Computed values

W substituting for Hf near the a-HfO2/a-SiO2 interface, 7-coordinated site (all O) in amorphous HfO2, 0.3 Å away from interface 2 / HSE06 (remark: one site in one model; includes a wider rearrangement of the stack; not converged with the cell's size; this method missed its lab check) / charge transition level above the a-HfO2 VBM for -2 → -3, at the fixed geometry of the initial charge state: 5.49 eV / reorganization energy in the final charge state, q = -2 → -3: 1.13 eV / charge transition level above the a-HfO2 VBM for -3 → -2, at the fixed geometry of the initial charge state: 3.20 eV / reorganization energy in the final charge state, q = -3 → -2: 1.15 eV / ΔQ (-2/-3): 3.2 amu^½ Å